Calculations on Ge substituting for Sb in Al4PAs2Sb (R3m) (1 in 4) with HSE06 (remark: doubtful) yield a total spin magnetic moment of the cell of 0.000 μ_B and a largest single-site spin moment (m_max) of 0.000 μ_B.
With LDA, we obtain for a neutral F-site vacancy (V_F) in scheelite-type ZnCaF4 (supercell size: 24 atoms) a total spin magnetic moment of the cell of 0.965 μ_B and a largest single-site spin moment (m_max) of 0.285 μ_B.
Calculations on a neutral P-site vacancy (V_P) (site 5 of 7) in monoclinic Al6InP7 (Cm) (supercell size: 42 atoms) with LDA (remark: doubtful) yield a total spin magnetic moment of the cell of 0.250 μ_B and a largest single-site spin moment (m_max) of 0.018 μ_B.
With mBJ, we obtain for substitutional Zn on the Al site (Zn_Al) (site 1 of 2) in monoclinic Al2ScYN4 (P2/m) (1 in every 8 substituted) (remark: doubtful: the moment doesn't fit the electron count, so bands are partly filled on this k-mesh) a total spin magnetic moment of the cell of 0.880 μ_B and a largest single-site spin moment (m_max) of 0.122 μ_B.
Calculations on Mg substituting for La in AuLaO2 (P63/mmc) (1 in 8) with PBEsol (remark: doubtful: the moment doesn't fit the electron count, so bands are partly filled on this k-mesh) yield a total spin magnetic moment of the cell of 0.875 μ_B and a largest single-site spin moment (m_max) of 0.058 μ_B.
With PBE, we obtain for substitutional Fe on the Mg site (Fe_Mg) (site 2 of 2) in rhombohedral NbAlMg2O6 (R3) (1 in every 8 substituted) a total spin magnetic moment of the cell of 4 μ_B and a largest single-site spin moment (m_max) of 3.539 μ_B.
Calculations on a neutral Si-site vacancy (V_Si) in hexagonal ordered Ge1.5Si1.5N4 (P-6) (supercell size: 28 atoms) with PBEsol (remark: doubtful: the moment doesn't fit the electron count, so bands are partly filled on this k-mesh) yield a total spin magnetic moment of the cell of 3.405 μ_B and a largest single-site spin moment (m_max) of 0.659 μ_B.
With WC, we obtain for substitutional Ti on the vanadium site (Ti_V) in orthorhombic VTaO5 (Pnma) (1 in every 4 substituted) (remark: doubtful) a total spin magnetic moment of the cell of 0.186 μ_B and a largest single-site spin moment (m_max) of 0.051 μ_B.
With revPBE, we obtain for a neutral Si-on-Cr antisite (Si_Cr) in a sheet of CrSiTe3 (chromium silicon telluride) (supercell size: 30 atoms) (remark: doubtful: the moment doesn't fit the electron count, so bands are partly filled on this k-mesh) a total spin magnetic moment of the cell of 14.38 μ_B and a largest single-site spin moment (m_max) of 2.886 μ_B.
With PBE+D3, we obtain for substitutional Ag on the Cd site (Ag_Cd) in hexagonal HCdOCl (P63mc) (1 in every 8 substituted) a total spin magnetic moment of the cell of 1 μ_B and a largest single-site spin moment (m_max) of 0.390 μ_B.
With r2SCAN, we obtain for substitutional Cd on the Ga site (Cd_Ga) (site 1 of 4) in a sheet of Ga4In2SeS5 (1 in every 12 substituted) a total spin magnetic moment of the cell of 1 μ_B and a largest single-site spin moment (m_max) of 0.084 μ_B.
Calculations on a neutral Bi-on-Zr antisite (Bi_Zr) in half-Heusler BiCoZr (supercell size: 48 atoms) with PBE (remark: doubtful) yield a total spin magnetic moment of the cell of 0.966 μ_B.
Calculations on substitutional Bi on the Zr site (Bi_Zr) (site 2 of 2) in orthorhombic ordered Hf0.25Zr0.75O2 (Pmm2) (1 in every 6 substituted) with PBE yield a total spin magnetic moment of the cell of 0.996 μ_B and a largest single-site spin moment (m_max) of 0.175 μ_B.
With PBEsol, we obtain for a neutral Si vacancy (site 7 of 15) in GeSi15 (Cm) (48-atom cell) (remark: doubtful: the moment doesn't fit the electron count, so bands are partly filled on this k-mesh) a total spin magnetic moment of the cell of 0.750 μ_B and a largest single-site spin moment (m_max) of 0.113 μ_B.
With PBE, we obtain for N substituting for O (site 4 of 5) in Mg2Zn3O5 (R3m) (6.67% N) (remark: doubtful: the moment doesn't fit the electron count, so bands are partly filled on this k-mesh) a total spin magnetic moment of the cell of 0.750 μ_B and a largest single-site spin moment (m_max) of 0.247 μ_B.
Calculations on a neutral Hf vacancy in HfZrO4 (P-4m2) (24-atom cell) with AM05 yield a total spin magnetic moment of the cell of 4 μ_B and a largest single-site spin moment (m_max) of 0.658 μ_B.